r²SCAN gives F on O's site next to In on Hf's site in monoclinic HfO2 [P21/c] (charge 0, on the O site with 3 Hf at 2.04 to 2.14 Å) (remark: such values missed their lab check, which had only other elements; the frozen core may make Hf's shifts 10 to 20% too large) an initial-state Hf 4f BE shift vs. pristine bulk (one atom, 2.6 Å from defect center) of 0.15 eV, an initial-state Hf 4f BE shift vs. pristine bulk (one atom, 2.7 Å from defect center) of 0.29 eV and an initial-state Hf 4f BE shift vs. pristine bulk (one atom, 4.0 Å from defect center) of -0.10 eV. r²SCAN gives a hydrogen–vacancy defect pair (H_i–Va_O) in HfZrO4 (hafnium zirconate) [Pc] (ferroelectric orthorhombic phase with alternating (001) planes of Hf and Zr, q = -3, at the O site neighboring 2 Zr at 2.04–2.16 Å and 1 Hf at 2.13 Å) (remark: such values missed their lab check, which had only other elements; the frozen core may make Hf's shifts 10 to 20% too large) an initial-state Hf 4f BE shift vs. pristine bulk (one atom, 2.1 Å from defect center) of -0.28 eV, an initial-state Hf 4f BE shift vs. pristine bulk (one atom, 3.1 Å from defect center) of -0.44 eV and an initial-state Hf 4f BE shift vs. pristine bulk (one atom, 3.7 Å from defect center) of -0.97 eV. r²SCAN predicts that silicon-site boron in hafnon (hafnium(IV) silicate) (q = -1) (remark: such values missed their lab check, which had only other elements; the frozen core may make Hf's shifts 10 to 20% too large) has an initial-state Hf 4f core-level binding-energy shift relative to the perfect crystal, averaged over 2 atoms 2.8 Å from the defect center of -0.46 eV and an initial-state Hf 4f core-level binding-energy shift relative to the perfect crystal, averaged over 4 atoms 3.5 Å from the defect center of -0.27 eV.